Formula	Space group	Case	Functional	Remark	Result
amorphous In-Ga-O with In:Ga = 1:5	-	In atom (bonded to 6 O; 2.77 Å from the defect) at an O vacancy (charge 0; the missing O was bonded to 2 In and 2 Ga; nearest metals Ga at 1.0 Å, Ga at 2.2 Å, In at 2.2 Å, In at 2.8 Å and Ga at 3.2 Å)	r2SCAN	not checked against measurements; a learned potential made the glass; with the core hole its sign may differ	In 1s binding energy shift in the initial-state approximation, relative to the In mean in the pristine film 0.39 eV; In 1s binding energy shift in the initial-state approximation, relative to the same atom without the defect 0.13 eV
Mo(110)/w-Al0.67Sc0.33N(0001)/Mo(110) capacitor in short circuit	-	8 cation planes thick, ordered alloy with zigzag chains of the rarer cation, bcc Mo strained to fit the film, abrupt single-domain model, with Al in place of all the outermost cations at its top interface, polarized toward the top interface, planes counted from the interface that the polarization points away from	r²SCAN+rVV10	not checked against measurements	out-of-plane polar cation–anion displacement in cation layer 7 0.52 angstrom; out-of-plane polar cation–anion displacement in cation layer 8 0.53 angstrom
clean cubic TaN(100) in a distorted geometry	-	intact adsorbed EtCOOH, surface coverage 0.65 nm⁻²	r²SCAN on r²SCAN+rVV10 geometries	the thin slab distorts; the surface is metastable, as it has a lower form; at best metastable, as a reacted form is lower	work function (WF) of the surface with the adsorbed species 3.01 eV
the reaction Ru(PhEt)* + O* → Ru(cyclo[C(CHCH3)CHCHCHCHCH])* + OH* on Ru(10-11)	-	PhEt: ethylbenzene	harmonic transition-state theory on r²SCAN+rVV10//rev-vdW-DF2	the same calculation in rev-vdW-DF2 missed its lab check on barriers; an adsorbate's ring lies on the surface, and has nearly left its metal; the barrier may be too low, as DFT didn't follow the whole path	log10 k_b (s⁻¹ per site, unit coverages) at 300 °C -1.1
one Hf atom on free-standing monolayer 1T-HfS2 with two S vacancies, one in each face and as close as they can be	-	-	RPBE on r²SCAN+rVV10 geometries	the same calculation in r2SCAN+rVV10 missed its lab check; a site away from the opening is lower	binding energy at the most stable site, relative to the free atom (positive = bound) 4.81 eV; most favourable site energy, adatom on the perfect sheet taken as zero -0.62 eV
4H-CSi	-	complex of a scandium substitutional on silicon and a vacancy on the carbon sublattice (ScSi–VC), 4H host, complex of charge +1 spanning the C site (4 Si atoms 1.88–1.90 Å away) and the Si site (4 C atoms 1.88–1.89 Å away)	r2SCAN	such values missed their lab check; the frozen core may make Si's shifts 10 to 20% too large	initial-state Si 2p core-level binding-energy shift relative to the perfect crystal, averaged over 3 atoms 2.4 Å from the defect center 0.99 eV; initial-state Si 2p core-level binding-energy shift relative to the perfect crystal, averaged over 2 atoms 3.3 Å from the defect center 0.22 eV
amorphous In-Ga-Zn oxide (In:Ga:Zn = 1:2:1)	-	O atom (bonded to 2 Ga and 1 Zn; 2.84 Å from the defect) at an O vacancy (charge 0; the missing O was bonded to 1 In, 1 Ga and 1 Zn; nearest metals Ga at 1.7 Å, In at 1.8 Å, Zn at 1.9 Å, Ga at 3.7 Å and In at 4.0 Å)	HSE06 on r²SCAN geometries	such values missed their lab check; a learned potential made the glass	NQCC C_Q for ¹⁷O -6.55 MHz
amorphous In-Ga-O with In:Ga = 3:1	-	O atom (of a hydroxyl; neighbours In at 2.18 Å (which has 6 O), In at 2.20 Å (6 O), In at 2.24 Å (6 O); H at 1.022 Å; 1.02 Å from the defect) at interstitial H (charge +1; as a hydroxyl; nearest metals In at 2.4 Å, In at 2.4 Å, In at 2.8 Å, In at 2.9 Å and In at 2.9 Å)	LAK on r²SCAN geometries	such values missed their lab check; a learned potential made the glass; the sign means little, as η is near 1	NQCC C_Q for ¹⁷O -3.79 MHz; EFG asymmetry parameter η 0.79
In-Ga-Zn oxide (amorphous, 1:4:1 metal atomic ratio)	-	O atom (bonded to 1 In and 2 Ga; 2.95 Å from the defect) at an O vacancy holding one H (charge -1; as H on metal; the missing O was bonded to 1 In, 2 Ga and 1 Zn; nearest metals Ga at 1.7 Å, Zn at 2.1 Å, In at 2.3 Å, Ga at 2.6 Å and Ga at 3.4 Å)	LAK on r²SCAN geometries	such values missed their lab check; a learned potential made the glass; metals trap two of the electrons, and in HSE06 such forms are almost never as stable as charge +1; includes a lasting rearrangement of the glass	NQCC C_Q for ¹⁷O 5.81 MHz
initially bare amorphous HfO2, then with 7.5 HBr per nm² added	-	recoil ejection of Br from the surface, kick along the outward normal to the Br atom, which has no covalent bonds to the surface and lies 2.23 Å below the highest atom, 1.19 nm² cell at 0 K, one trajectory after a recoil of 5.44 eV	r²SCAN molecular dynamics	a learned potential made the glass	restoring force F acting on the recoiling Br atom at 14.8 fs 1.02 eV/Å; restoring force F acting on the recoiling Br atom at 29.8 fs 1.17 eV/Å; restoring force F acting on the recoiling Br atom at 44.8 fs 1.17 eV/Å; restoring force F acting on the recoiling Br atom at 61.3 fs 1.06 eV/Å; restoring force F acting on the recoiling Br atom at 79.3 fs 0.87 eV/Å; restoring force F acting on the recoiling Br atom at 98.8 fs 0.72 eV/Å
AlN in the amorphous state	-	reaction Al-N + CH3OH → Al-OCH3 + H-N of one molecule with one Al-N bond, scission of a representative 1.87 Å bond, with 4 N around the attacked aluminum and 3 Al around the leaving nitrogen, whose other bonds lie 110° and 114° from it	r²SCAN+rVV10	this method missed its lab check on reaction energies; a learned potential made the glass; other bonds change too; the search is unsure in glasses with a metal; the molecule splits at another bond first; the attacked bond doesn't fully break	reaction energy relative to the gas-phase molecule and the pristine glass (negative = exothermic) 4.10 eV
amorphous Ga-Zn oxide (Ga:Zn = 1:1)	-	O atom (neighbours Ga at 1.85 Å (which has 4 O), Ga at 1.86 Å (3 O), Zn at 1.91 Å (4 O); 2.82 Å from the defect) at an O vacancy holding one H (charge 0; as H on metal; the missing O was bonded to 1 Ga and 2 Zn; nearest metals Ga at 1.7 Å, Zn at 2.0 Å, Zn at 2.1 Å, Ga at 2.9 Å and Zn at 3.3 Å)	HSE06 on r²SCAN geometries	not checked against measurements; a learned potential made the glass; it may ionize in a larger cell; this form is never the stable one in HSE06	Fermi contact coupling A_iso of ¹⁷O -96.0 MHz; ¹⁷O hyperfine tensor eigenvalue closest to zero -90.0 MHz; intermediate-magnitude principal value of the ¹⁷O hyperfine tensor -91.0 MHz; ¹⁷O hyperfine tensor eigenvalue of greatest magnitude -108 MHz
fluorinated wurtzite ZnO(10-10), with 11.9 F per nm²	-	band of the antisymmetric Zn-F stretch of F bonded to three Zn (mixed with the skeletal bend at Zn bonded to four F and O; skeletal bend at Zn bonded to two F and two O; 10 modes per cell), 1.3 nm² cell	rev-vdW-DF2	-	mean bond distance of the stretching bonds 2.031 angstrom
θ-Al2O3	C2/m	Hf on Al's site, charge 0, spin 1/2, on the Al site with 6 O at a mean 1.93 Å, about Cs symmetry, nucleus: O with 2 Al at 1.76 to 1.81 Å and 1 Hf at 2.04 Å, 2.04 Å from the atom with the most spin, mean of 2 alike	PBEsol on HSE06 geometries	-	¹⁷O isotropic hyperfine coupling constant -31.5 MHz; axial component of the ¹⁷O hyperfine tensor, (A∥ − A_iso)/2 -7.33 MHz; oxygen-17 quadrupole coupling constant (QCC) -1.32 MHz; site spin magnetisation (Voronoi-cell integration) 0.073 electrons
reaction Ni(CO)* → Ni* + CO* on Si-terminated NiSi2(111) precovered with 15.6 Ni per nm²	-	lateral cell area: 1.15 nm²	rev-vdW-DF2	this method missed its lab check on clean surfaces' barriers; the clean surface's value is doubtful	transition-state energy relative to that on the clean surface, both referenced to the gas phase 0.08 eV
the aqueous cleavage of the Si-Si bond of Si(SiH3)F2-SiH3 (a cluster model of silicon) by F⁻	-	no further explicit waters, etchant at 1 mol/L, associative path	LC-ωPBE-D3(BJ)/SMD//B3LYP-D4	this method missed its lab check; the change with temperature is unreliable; rough, as its top isn't a saddle; with so few waters the barrier may be far off	log10(k_Eyring/s⁻¹) per bond at 80 °C with 1 mol/L etchant -0.2
Rh-doped Σ5 (310)[001] symmetric tilt grain boundary of bcc Mo	-	1 solute atom per 0.78 nm²	PBEsol	only its sign in r2SCAN was checked against measurements	Rice-Wang embrittlement energy per solute atom, signed negative for embrittlers and positive for cohesion enhancers, solute not redistributed after cleavage -0.55 eV
Pd segregant at the Σ11 (113)[1-10] STGB in fcc Rh	-	1 solute atom per 0.84 nm²	RPBE	only its sign in r2SCAN was checked against measurements	Rice-Wang ΔW_sep per solute, most favorable free-surface site on either side of the fracture (< 0 embrittling) -0.48 eV
amorphous In-Ga oxide (In:Ga = 2:1)	-	O atom (neighbours In at 2.09 Å (which has 5 O), In at 2.11 Å (6 O), In at 2.28 Å (6 O), In at 2.46 Å (6 O)), defect-free, quenched sample 6	LAK ΔSCF on r²SCAN geometries	not checked against measurements; a learned potential made the glass	O 1s core-level binding energy shift relative to the O average in the defect-free film -0.56 eV
the aqueous oxidation of the Si-Ge bond of Si(OH)3-GeH3 (a cluster model of SiGe) by H2O2 with F⁻	-	3 further explicit waters, etchant at 1 mol/L, its parts already together, multistep oxidation	LC-ωPBE-D3(BJ)/SMD//B3LYP-D4	this method missed its lab check	G(reactant complex) − G(separated reactants) at 25 °C 3.3 kJ/mol; first transition-state free energy referenced to the reactants at infinite separation (silicon–fluorine bond formation, 25 °C) 30.9 kJ/mol; Gibbs free energy of the first intermediate (adduct) relative to the separated reactants at 25 °C 23.5 kJ/mol; relative free energy of TS2 at 25 °C (Si-Ge cleavage, separated reactants taken as zero) 51.4 kJ/mol; G_rel of intermediate 2 after bond scission and attachment of a new group to the center (25 °C, reference: separated reactants) 22.1 kJ/mol; Gibbs energy of the third transition state relative to the separated reactants (Ge-O forms, O-O breaks and H transfer, 25 °C) 87.6 kJ/mol
solid Fe(C8H7F3NOS)2(OtBu) (C8H7F3NOS has SMILES Cc1nc(C=C([O-])C(F)(F)F)sc1C)	-	molecular solid, space group: P-1, formula units per primitive cell: 2	rev-vdW-DF2	this method missed its lab check on differences between like compounds; this functional's sublimation energies depend on the pseudopotentials	solid-to-gas enthalpy change at 298 K 176.7 kJ/mol
elementary step H2* → 2 H* on the Al/Rh-terminated (110) surface of RhAl bearing 4.9 preadsorbed I per nm²	-	lateral cell area: 1.01 nm²	RPBE//rev-vdW-DF2	not checked against measurements	ΔE_rxn (species adsorbed separately) -0.48 eV
monoclinic O2Zr	-	complex of a niobium substitutional on zirconium and a vacancy on the oxygen sublattice (NbZr–VO), charge -2, spin 1/2, on the O site with 4 Zr at a mean 2.21 Å, about C1 symmetry, nucleus: Zr with 6 O at 2.08 to 2.26 Å, 3.2 Å from the atom with the most spin	r²SCAN on HSE06 geometries	hardly checked against measurements for such a metal; the isotropic part lacks core polarization; in a test radical the isotropic part was over 25% off the all-electron value	b(⁹¹Zr) (axial hf coupling, A∥ = a + 2b) 1.45 MHz
Br-covered GaAs(110) at a coverage of 3.0 Br atoms/nm², starting from the clean surface	-	reaction 1/2 Br2(g) → Br(surface), A = 1.35 nm² per surface cell	r²SCAN+rVV10	this method missed its lab check on metals; a rebuilt layer, which a real surface needn't reach	average reaction energy from zero to this coverage -1.75 eV; mean energy of reaction for raising the coverage from 1.5 per nm² to this value -2.02 eV
gaseous TiCl4(thf)⁺	-	doublet, cation of: tetrachloro(tetrahydrofuran)titanium	ωB97X-D3(BJ)	-	center-to-ligand d_min(Ti–Cl) 2.127 angstrom; longest centre–ligand distance r_max(Ti–Cl) 2.337 angstrom; Ti–O distance 1.978 angstrom; min ∠Cl-Ti-Cl 66 °; largest ∠Cl–Ti–Cl 125 °; smallest Cl–Ti–O valence angle 86 °
amorphous In-Ga-O with In:Ga = 1:1	-	In atom (bonded to 4 O; to 5 O without the defect; 2.30 Å from the defect) at an O vacancy (charge +2; the missing O was bonded to 2 In and 1 Ga; nearest metals In at 2.3 Å, In at 2.4 Å, Ga at 3.3 Å, In at 3.4 Å and In at 3.6 Å)	r2SCAN	not checked against measurements; a learned potential made the glass; without the cell's charged background, about 0.2 eV higher per unit of positive charge; with the core hole its sign may differ	In 1s binding energy shift in the initial-state approximation, relative to the In mean in the pristine film 0.74 eV; In 1s binding energy shift in the initial-state approximation, relative to the same atom without the defect 0.45 eV
NaCl	Fm-3m	in shear on (110) along [1-10], other stresses relaxed	r2SCAN	-	length of the most stretched Na–Cl bond at 0% shear strain 2.799 angstrom; length of the most stretched Na–Cl bond at 1.4% shear strain 2.819 angstrom; length of the most stretched Na–Cl bond at 3.5% shear strain 2.853 angstrom; length of the most stretched Na–Cl bond at 7% shear strain 2.913 angstrom; length of the most stretched Na–Cl bond at 10.5% shear strain 2.982 angstrom; length of the most stretched Na–Cl bond at 14% shear strain 3.056 angstrom
hydrolysis of the Si–Cl bond in Si(SiH3)3–Cl (a cluster model of halogen-etched silicon) in aqueous solution	-	microsolvated by 2 additional waters, in pure water, associative channel	ωB97M-V/SMD//B3LYP-D4	this method missed its lab check	G(reactant complex) − G(separated reactants) at 25 °C 22.0 kJ/mol; Gibbs free energy of the intermediate (adduct) relative to the separated reactants at 25 °C 17.0 kJ/mol; free energy of the second transition state (Si–Cl bond breaking and hydrogen transfer) with respect to the isolated reactants at 25 °C 30.8 kJ/mol; relative free energy of the product complex (PC) at 25 °C, with the sum of the isolated reactants set to zero 25.8 kJ/mol
migration of the O atom deeper into Cu at its (111) surface	-	5.9 O/nm² (3/cell), weakest-bound adatom, surface → subsurface (≤ 2.15 Å deep), most stable site of each, rest on the surface	RPBE on rescaled rev-vdW-DF2 geometries	not checked against measurements; the saddle leads to a state with another adatom moved	overall ΔE‡ (no ZPE correction) 1.30 eV
Cl2 adsorbate on a clean bixbyite Y2O3(111) slab	-	molecular adsorbate, areal density 0.52 nm⁻²	r²SCAN+rVV10	at best metastable, as a reacted form is lower in r2SCAN+rVV10	E_def,surf 0.21 eV; molecular deformation energy on adsorption 0.34 eV; interaction energy of the deformed adsorbate and surface -1.57 eV; dispersion component of the adsorption energy from the nonlocal correlation functional -0.16 eV; change in vibrational zero-point energy (ZPE) due to adsorption 0.02 eV; highest harmonic vibrational frequency of the adsorbate 339 cm⁻¹
Ni(tmeda)(C2H4)Cl adsorbed on Al-terminated Ni2Al3(10-11)	-	tmeda: tetramethylethylenediamine	RPBE//rev-vdW-DF2	the same calculation in rev-vdW-DF2 missed its lab check; some starts fell apart, so it may be short-lived	formation energy (reference states: Ni(s), CH4(g), NH3(g), HCl(g), H2(g)) 7.86 eV
ordered Hf0.5Zr0.5O2	Pc	complex of a carbon substitutional on oxygen and a scandium substitutional on hafnium (CO–ScHf), polar orthorhombic phase, Hf and Zr in alternate (001) planes, charge +2, spin 1/2, on the O site with 1 Hf and 2 Zr at a mean 2.11 Å, about C1 symmetry, nucleus: Zr with 6 O at 2.02 to 2.35 Å and 1 C at 2.22 Å, 2.22 Å from the atom with the most spin	r²SCAN on HSE06 geometries	the isotropic part lacks core polarization; in a test radical the isotropic part was over 25% off the all-electron value	b(⁹¹Zr) (axial hf coupling, A∥ = a + 2b) -10.9 MHz